Computed values

hybrid DFT (HSE06) gives the point defect V_Si[0] (5-fold site) in Au8 Ca3 Si3 in P-1 (28-atom cell, from the pure elements) (remark: doubtful: it includes the strain energy of another functional's geometry) a formation energy of 0.58 eV.
DFT (r2SCAN) gives the point defect V_Se[0] (site 2 of 4) in ordered Mg0.5Hg0.5Se in P1 (32-atom cell, from the pure elements) a formation energy of 1.67 eV.
PET-OMat-S (machine-learned potential) gives a neutral Ni vacancy (site 2 of 2) in Ti6Ni7Al16 in Fm-3m (29-atom cell, from the pure elements) a formation energy of 2.51 eV.
PET-OMat-S (machine-learned potential) predicts that the point defect Ru_Li[0] in Ca2 Li1 O6 Ru1 in P21/c (40-atom cell, from the pure elements) has a formation energy of -0.23 eV.
DFT-PBEsol predicts that the point defect Ag_Se[0] (next to 1 Ag, 2 Na and 3 Y) in Ag1 Na1 Se4 Y2 in P2/m (32-atom cell, from the pure elements) has a formation energy of 4.06 eV.
DFT (r2SCAN) gives a neutral O interstitial in Hf2TiInN in P4/mmm (30-atom cell, from the pure elements) (remark: doubtful: it includes the strain energy of another functional's geometry) a formation energy of -3.69 eV.
r2SCAN+SOC predicts that the point defect V_Pd[0] (next to 2 Ca, 8 Pd and 2 Y) in Ca1 Pd6 Y1 in P4/mmm (32-atom cell, from the pure elements) (remark: doubtful: it includes the strain energy of another functional's geometry) has a formation energy of 1.24 eV.
DFT-PBEsol predicts that a neutral Pd vacancy in La2PdSi3 in P6/mmm (24-atom cell, from the pure elements) has a formation energy of 2.38 eV.
hybrid DFT (HSE06) gives a neutral Cu-on-Y antisite in Y2CuSe in R-3m (28-atom cell, from the pure elements) (remark: doubtful: it includes the strain energy of another functional's geometry) a formation energy of 2.15 eV.
PET-OMat-S (machine-learned potential) predicts that a neutral In-on-Al antisite in Ag6InAl in R-3 (32-atom cell, from the pure elements) has a formation energy of -0.12 eV.
DFT (r2SCAN) gives the point defect V_Hg[0] in Be1 Cd1 Hg1 Te3 in Cm (36-atom cell, from the pure elements) (remark: doubtful) a formation energy of 1.77 eV.
PET-OMat-S (machine-learned potential) gives the point defect V_Ag[0] (site 1 of 2) in Ag1 H2 O5 S1 in P-1 (36-atom cell, from the pure elements) a formation energy of 1.55 eV.